First-principles data

| crystal | system | method | remark | result |
|---|---|---|---|---|
| the transition state in the aqueous cleavage of the Si-H bond of SiH2(SiH3)-H (a cluster model of silicon) by acid hydrolysis with H3O⁺ | 3 further explicit waters, etchant at 1 mol/L, direct path with no adduct; at this point: Si-O forms, Si-H breaks and 2 H transfers | ωB97M-V/SMD//B3LYP-D4 | - | Wiberg bond order (WBO) of the silicon–hydrogen bond to the leaving group 0.42; IAO partial charge of the central Si 0.59 e; IAO partial charge of the leaving hydrogen atom -0.20 e; Wiberg bond index of the forming Si–O bond 0.33 |
| intermediate in the aqueous cleavage of the Si-H bond of Si(SiH3)3-H (a cluster model of silicon) by F⁻ | 2 further explicit waters, etchant at 1 mol/L, associative path; at this point: adduct | ωB97M-V/SMD//B3LYP-D4 | - | Wiberg bond order (WBO) of the silicon–hydrogen bond to the leaving group 0.74; IAO partial charge of the central Si 0.25 e; IAO partial charge of the leaving hydrogen atom -0.28 e; Wiberg bond index of the newly formed Si–F bond 0.25 |
| the second transition state in the aqueous cleavage of the Si-H bond of Si(SiH3)2F-H (a cluster model of silicon) by OH⁻ with N(CH3)4⁺ | 3 further explicit waters, etchant at 1 mol/L, its parts already together, associative path; at this point: Si-H breaks and 2 H transfers | ωB97M-V/SMD//B3LYP-D4 | - | Wiberg bond order (WBO) of the silicon–hydrogen bond to the leaving group 0.20; IAO partial charge of the central Si 1.04 e; IAO partial charge of the leaving hydrogen atom -0.30 e |
| intermediate in the aqueous cleavage of the Si-H bond of Si(SiH3)3-H (a cluster model of silicon) by OH⁻ | no further explicit waters, etchant at 1 mol/L, associative path; at this point: adduct | ωB97M-V/SMD//B3LYP-D4 | - | Wiberg bond order (WBO) of the silicon–hydrogen bond to the leaving group 0.89; IAO partial charge of the central Si 0.55 e; IAO partial charge of the leaving hydrogen atom -0.16 e; Wiberg bond index of the newly formed Si–O bond 0.54 |
| first transition state in the aqueous cleavage of the Si-H bond of Si(SiH3)3-H (a cluster model of silicon) by HF | 4 further explicit waters, etchant at 1 mol/L, associative path; at this point: Si-F forms and 2 H transfers | ωB97M-V/SMD//B3LYP-D4 | the vibrations don't confirm a saddle | Wiberg bond order (WBO) of the silicon–hydrogen bond to the leaving group 0.91; IAO partial charge of the central Si 0.30 e; IAO partial charge of the leaving hydrogen atom -0.14 e; Wiberg bond index of the forming Si–F bond 0.22 |